Computed values

optB88-vdW//PBE0-D3(BJ) predicts that the gas-phase reaction Mo(CH2CHCH2)Cp(CO)2 → Mo(CH2CHCH2)Cp(CO) + CO (remark: the same calculation in ωB97M-V missed its lab check; a ground state's spin is unsure) has a reaction enthalpy at 298 K of 220.9 kJ/mol.

ωB97M-V//ωB97X-D3(BJ) predicts that TiCl₄ + SiH₃N(CH₃)₂ → Ti(N(CH₃)₂)Cl₃ + SiH₃Cl (ligand exchange, gas phase) (remark: not checked against measurements) has an enthalpy of reaction at 298 K of -15.6 kJ/mol, a ΔG of reaction at 100 °C and 1 bar of -17.3 kJ/mol, a ΔG of reaction at 200 °C and 1 bar of -17.3 kJ/mol, a ΔG of reaction at 300 °C and 1 bar of -17.3 kJ/mol and a ΔG of reaction at 400 °C and 1 bar of -17.3 kJ/mol.

CCSD(T)//PBE0-D3(BJ) gives the gas-phase reaction SiI(CH3)3 → Si(CH3)3 + I (remark: not checked against measurements) a reaction enthalpy at 298 K of 339.8 kJ/mol.

ωB97M-V//PBE0-D3(BJ) gives the gas-phase reaction Ta(OMe)5 + H2S → Ta(OMe)4(SH) + MeOH (remark: not checked against measurements) a reaction enthalpy at 298 K of 22.4 kJ/mol, a reaction free energy at 298 K and 1 bar of 18 kJ/mol, a reaction free energy at 500 K and 1 bar of 14 kJ/mol and a reaction free energy at 700 K and 1 bar of 11 kJ/mol.

CCSD(T)//ωB97X-D3(BJ) gives the gas-phase reaction between ZnCl₂ and SiH₃ yielding ZnCl and SiH₃Cl by abstraction an enthalpy of reaction at 298 K of -13.4 kJ/mol.

PBE0-D3(BJ)//ωB97X-D3(BJ) predicts that the gas-phase insertion InCl3 + SiH2 → In(SiH2Cl)Cl2 has an enthalpy of reaction at 298 K of -271.3 kJ/mol.

optB88-vdW//PBE0-D3(BJ) predicts that the gas-phase reaction Ru(CH3)Cp(CO)2 → RuCp(CO)2 + CH3 (remark: not checked against measurements) has a reaction enthalpy at 298 K of 232.7 kJ/mol.

ωB97M-V//PBE0-D3(BJ) predicts that the gas-phase reaction MoF6 + H2O → MoF5(OH) + HF (remark: not checked against measurements) has a reaction enthalpy at 298 K of 14.0 kJ/mol, a reaction free energy at 298 K and 1 bar of 8 kJ/mol, a reaction free energy at 500 K and 1 bar of 4 kJ/mol and a reaction free energy at 700 K and 1 bar of 0.0 kJ/mol.

CCSD(T)//PBE0-D3(BJ) predicts that the gas-phase reaction Li(NMe2) → LiH + MeN=CH2 (remark: not checked against measurements) has a reaction enthalpy at 298 K of 145.2 kJ/mol.

PBE0-D3(BJ)//ωB97X-D3(BJ) predicts that the ligand-exchange pathway from RhCl₃ + AlH(CH₃)₂ to RhHCl₂ + Al(CH₃)₂Cl in the gas phase (remark: not checked against measurements; a ground state's spin is unsure) has an enthalpy of reaction at 298 K of -197.9 kJ/mol.

CCSD(T)//PBE0-D3(BJ) gives the gas-phase reaction SiF3(OEt) → SiF3(OH) + C2H4 (remark: not checked against measurements) a reaction enthalpy at 298 K of 51.7 kJ/mol.

PBE0-D3(BJ) predicts that the gas-phase reaction cyclo[CH(CH3)CH2CH2CH2CH2CH2] → cyclo[C(CH3)CH2CH2CH2CH2CH] + H2 (remark: not checked against measurements) has a reaction enthalpy at 298 K of 123.4 kJ/mol and a reaction entropy at 298 K and 1 bar of 135 J/(mol K).